Computed values

Formula  Space group  Case  Functional  Result
EuHfO2S  No. 123  lattice fixed to that of EuTiO2S  PBEsol  mean distance to the nearest neighbour 2.206 Å; mean distance from the Hf site to its 4 nearest neighbours 1.956 Å
Ge5Si7  No. 8  biaxial ε∥ = +0.5%, (001) plane  MACE-MPA-0 (machine-learned potential)  volume 22 Å³ per atom
YAl3O6  R3  -  PBE  electron effective mass 0.41 electron masses
Ge6CoNiAs6  No. 4  -  PBE  volume 19 Å³ per atom